First-principles data

Q: What does HSE06 give for the (2-1-12) surface of SrSnTeO6 (P312) (ending in O over O and SrSnTeO2, from the bulk band edges)?
A: The electron affinity is 3.36 eV.

Q: What does HSE06 give for the (001) SrSc<sub>2</sub>S<sub>4</sub> surface (Pnma) (S termination above Sr, from the bulk band edges)?
A: The electron affinity is 3.81 eV.

Task: estimate the r2SCAN result for the (01-12) Ba<sub>4</sub>TiRu<sub>3</sub>O<sub>12</sub> surface (R-3m) (BaO termination above BaO, from the bulk band edges).
Answer: electron affinity 1.98 eV

Q: What does r²SCAN+rVV10 give for the (0001) surface of K5AuP2 (P63/mmc) (ending in K over P, from the bulk band edges)?
A: The electron affinity is 1.01 eV.